Simulation summary

| formula | space group | system | method | remark | result | lab value |
|---|---|---|---|---|---|---|
| TiTaSi₄(110) surface | F222, no. 22 | 8.3 Å film | DFT-PBE | - | density of states N(E) averaged over approximately EF ± 0.2 eV 0.522 states/eV per atom | - |
| LiAlCo₄Se₈ | F-43m, no. 216 | neutral lithium on the cobalt site, 28-atom cell, from the pure elements | revPBE | doubtful: it includes the strain energy of another functional's geometry | ΔEf -0.75 eV | - |
| NaInTe₂(101) surface | I4/mcm, no. 140 | 10.8 Å film | DFT-PBEsol | - | VBM depth below vacuum 4.94 eV | - |
| Sn₂GeS₂Se₄ | Cm, no. 8 | 2D sheet, 1 layer | DFT (LDA) | doubtful | electron affinity χ 5.46 eV | - |
| Ga₃PAsSb | Imm2, no. 44 | - | DFT-PBE | - | Hill shear modulus 37.49 GPa; E_VRH 92.20 GPa | - |
| ordered W₀.₅Mo₀.₅S₁.₅Se₀.₅ | P3m1, no. 156 | - | GFN1-xTB (tight binding) | - | theoretical largest Eg near the Fermi energy 1.291 eV; theoretical gap between the highest occupied and lowest unoccupied levels 1.291 eV | - |
| BN | F-43m | (110) surface, 12.7 Å film | DFT-PBEsol | - | theoretical energy gap 2.43 eV | bulk BN (zincblende, F-43m): band gap 6.4 eV (300 K, indirect) |
| wurtzite AlSb | P63mc | (10-10) surface, 11.3 Å film | SCAN | - | electron affinity χ 3.84 eV | AlSb (cubic, F-43m): electron affinity 3.6 eV |
| AlInGa4Se3S3 | Cm | - | r2SCAN+D3(BJ) | - | formation energy from the elements -0.77 eV/atom | - |
| Cr₂AlAs(100) surface | P2₁, no. 4 | 9.3 Å film | SevenNet-l3i5 (machine-learned potential) | - | specific surface energy 1.42 J m-2 | - |
| ordered Sn₀.₅Ge₀.₅S₂ | P2/m, no. 10 | 2D sheet, 1 layer | PBE0@PBE | - | theoretical minimum direct energy gap 2.606 eV | - |
| Cd2SSe | P3m1 | (11-20) surface, 4.3 Å film | HSE06@PBE | - | theoretical energy gap 3.06 eV | - |
| CuZnO2 | - | (110) film, about 8 Å thick ({110} on the underlying tetragonal axes), with Mg for the outermost Cu | HSE03 | - | maximum spin magnetic moment on a single atom 0.702 μ_B | - |
| SnGeSi2O8 | P1 | - | MACE-MPA-0+D3(BJ) (machine-learned potential) | - | highest Γ-point phonon frequency of the simulation cell 1114 cm⁻¹ | - |
| anhydrite-type NaO₄Cl(001) surface | - | 3.6 Å film | MACE-MPA-0 (machine-learned potential) | - | specific surface energy 0.20 J m-2 | - |
| Ge3Si5 | Pm | As substituting for Ge (site 3 of 3), 16.7% As | GFN1-xTB (tight binding) | - | theoretical gap between the highest occupied and lowest unoccupied levels 0.000 eV | - |
| ordered Ga₀.₅Al₀.₅Sb₀.₂₅As₀.₇₅ | C2, no. 5 | - | DFT-PBEsol | - | lattice constant a 8.189 angstrom; lattice constant b 11.58 angstrom; c-axis length 4.090 angstrom | - |
| Bi₅SbSeTe₈ | Cm, no. 8 | 2D sheet, 1 layer | PBE+D3(BJ) | - | theoretical energy gap 0.85 eV | - |
| ZnI2 | - | S substituting for I in a sheet, 1 in 24 | PET-OMat-S (machine-learned potential) | - | substitution energy E_sub 1.29 eV | - |
| ordered W₀.₂₅Mo₀.₇₅Te₂ | Pm, no. 6 | substitutional selenium impurity at the tellurium site (site 1 of 8), 1 in 16 | SevenNet-l3i5 (machine-learned potential) | doubtful: it includes the strain energy of another functional's geometry | substitution energy E_sub -0.59 eV | - |
| platinum ditelluride (PtTe₂) | P-3m1, no. 164 | neutral hydrogen in an interstitial position, 27-atom cell | r2SCAN+D3(BJ) | - | maximum host-atom displacement 0.483 angstrom | - |
| Ti₃Ag(111) surface | Pm-3m, no. 221 | 4.7 Å film | EAM (force field) | - | specific surface energy 1.20 J m-2 | - |
| ordered ZnSn₀.₂₅Ge₀.₂₅Si₀.₅N₂ | P1, no. 1 | - | HSE06+D3(BJ) | doubtful: it includes the strain energy of another functional's geometry | energy of mixing ΔE_mix (reference states: Zn₂GeSiN₄ and Zn₂SnSiN₄, both in space group Pc) 8.747 meV atom⁻¹ | - |
| In₆PNAs₂Sb₂ | Cm, no. 8 | - | DFT-PBEsol | - | V/N 27.0 Å³ per atom | - |